First-principles data

crystal  space group  case  functional  remark  result
Ca3InN3(0001) surface  P63/m  7.5 Å film  HISS+SOC  -  calculated Eg^dir 2.405 eV
In2F3(010) surface  C2/m  8.6 Å film  HSE06 hybrid DFT  -  CBM depth below vacuum 3.11 eV
Y5PdAl4  P4/mmm  Y(Al)× (8-fold site), 40-atom cell, from the pure elements  HSE06 hybrid DFT  doubtful: it includes the strain energy of another functional's geometry  E_f 1.77 eV
LiCuAl2Se4  I-42m  -  PET-MAD-S 1.6 (machine-learned potential)  -  B0 53 GPa
Cd2Zn4S3Se3  Pm  Va(S)× (site 2 of 3), 24-atom cell  HISS  -  calculated largest energy gap near the Fermi level 2.217 eV; calculated HOMO-LUMO energy gap ΔEHL 2.217 eV
Ga5AlP5Sb  Pmm2  Va(Ga)× (site 2 of 5), 24-atom cell, from the pure elements  r2SCAN meta-GGA  -  E_f 4.59 eV
Na3CrO4  -  (100) thin film, about 10 Å thick (on the ordered crystal's own axes), with S for the outermost O  HSE06 hybrid DFT  -  max. atomic spin moment ms 0.893 μB
Ca4Ga2N  I41/amd  (101) surface, 9.3 Å film  WC  -  electron work function 1.39 eV
Zr3Fe(100) surface  Cmcm  8.1 Å film  HSEsol  -  max. atomic spin moment ms 2.817 μB
post-perovskite magnesium metagermanate  -  In(Ge), 16.7% In  GGA-PBEsol  -  total spin magnetic moment of the cell 1 μB; max. atomic spin moment ms 0.153 μB
SrGaP2O8  C2/m  -  r2SCAN meta-GGA  -  atomic volume 12.7 Å³/atom
In6GaAs3Sb4  P1  Te(As) (next to 1 Ga and 3 In), 1 in 6  DFT-LDA  doubtful: it includes the strain energy of another functional's geometry  substitution energy E_sub 0.11 eV